| crystal | system | theory | remark | result |
|---|---|---|---|---|
| BSG oxide with a 4:15 B-to-Si atomic ratio (simulation cell Si30B8O72) | reaction Si-O + HCl → Si-Cl + H-O of one molecule with one Si-O bond, at one 1.62 Å bond picked for a low transition state, with the attacked Si bonded to 4 O, and the leaving O to 2 Si at an angle of 127° to the bond, in the product | r2SCAN+rVV10 | the glass is a bond-switching model | distance from the attacked Si to the leaving O 2.71 Å; distance from the attacked Si to the molecule's Cl 2.03 Å; distance from the molecule's Cl to the transferred H 2.98 Å; distance from the leaving O to the transferred H 0.97 Å |
| the aqueous cleavage of the Si-Br bond of Si(SiH3)3-Br (a cluster model of silicon after a halogen's etch) by water (helped by HF) | 3 further explicit waters, etchant at 1 mol/L, associative path | r2SCAN-D4/SMD//B3LYP-D4 | this method missed its lab check; the change with temperature is unreliable; another of the molecules may react from a side branch more easily; rough, as its top isn't a saddle | log10 of the Eyring rate per bond in s⁻¹ (80 °C, 1 mol/L of etchant) 5.7 |
| bare α-Al2O3(0001) | ordered monolayer of the phosphonic acid C7H9O3P (R-PO(OH)2 → RPO3H* + H*, R = benzyl, H* on a surface anion), 2.56 molecules per nm², 1 per cell | rev-vdW-DF2 | this kind of calculation missed its lab check; protons moved, so the layer isn't quite the equation's product; includes a rearrangement of the surface | monolayer thickness (from the uncoated surface's top atom to the molecules', not counting H) 7.2 Å |
| fluorinated monoclinic ZrO2(-111), with 18.0 F per nm² | ligand transfer F* + TiCl4 → Cl* + TiFCl3, which hands Cl to a top Zr atom (originally bonded to 5 F and 3 O; already with 1 Cl in place of as many F), 1.33 nm² cell | ωB97M-V//r2SCAN+rVV10 | not checked against measurements; the ligand ends on another atom; the starting surface has a lower form; the surface is metastable, as it has a lower form | reaction energy (from the most strongly bound state found to the separated products) 1.22 eV |